amorphous indium zinc oxide with an atomic In:Zn ratio of 1:1, Zn atom (bonded to 4 O; 2.53 Å from the defect) at interstitial H (charge +1; as a hydroxyl; nearest metals Zn at 2.5 Å, Zn at 2.5 Å, In at 2.6 Å, Zn at 2.9 Å and Zn at 2.9 Å) by r²SCAN (remark: not checked against measurements; a learned potential made the glass; without the cell's charged background, about 0.2 eV higher per unit of positive charge; with the core hole its sign may differ) => initial-state Zn 1s core-level shift (CLS) from the mean Zn binding energy in the defect-free film 0.24 eV, Zn 1s BE shift (initial state only, same atom, defective minus pristine) 0.21 eV
amorphous In-Zn oxide (In:Zn = 1:3), Zn atom (bonded to 5 O; 3.98 Å from the defect) at an O vacancy with one H 2.2 Å away (charge -1; as H on metal; the missing O was bonded to 1 In and 3 Zn; the metals nearest to the vacant site are Zn at 1.6 Å, In at 1.9 Å, Zn at 2.1 Å, Zn at 2.2 Å and Zn at 3.2 Å) by r²SCAN (remark: not checked against measurements; a learned potential made the glass; the structure isn't a minimum in HSE06; it may ionize in a larger cell; metals trap two of the electrons, and in HSE06 such forms are almost never as stable as charge +1; without the cell's charged background, about 0.2 eV higher per unit of positive charge; with the core hole its sign may differ) => initial-state Zn 1s core-level shift (CLS) from the mean Zn binding energy in the defect-free film -0.09 eV, Zn 1s BE shift (initial state only, same atom, defective minus pristine) -0.12 eV
amorphous gallium zinc oxide with an atomic Ga:Zn ratio of 1:5, Zn atom (bonded to 4 O; 2.57 Å from the defect) at an O vacancy (charge +2; the missing O was bonded to 1 Ga and 3 Zn; nearest metals Ga at 2.0 Å, Zn at 2.1 Å, Zn at 2.6 Å, Zn at 2.7 Å and Ga at 3.2 Å) by r²SCAN (remark: not checked against measurements; a learned potential made the glass; without the cell's charged background, about 0.2 eV higher per unit of positive charge; with the core hole its sign may differ) => initial-state Zn 1s core-level shift (CLS) from the mean Zn binding energy in the defect-free film 0.53 eV, Zn 1s BE shift (initial state only, same atom, defective minus pristine) 0.26 eV
amorphous gallium zinc oxide with an atomic Ga:Zn ratio of 1:2, Zn atom (bonded to 4 O; 4.00 Å from the defect) at an O vacancy holding two H (charge 0; as two H on metals; the missing O was bonded to 2 Ga and 1 Zn; nearest metals Zn at 1.7 Å, Ga at 2.3 Å, Ga at 2.3 Å, Zn at 3.4 Å and Ga at 3.4 Å) by r²SCAN (remark: not checked against measurements; a learned potential made the glass; with the core hole its sign may differ) => initial-state Zn 1s core-level shift (CLS) from the mean Zn binding energy in the defect-free film -0.05 eV, Zn 1s BE shift (initial state only, same atom, defective minus pristine) -0.03 eV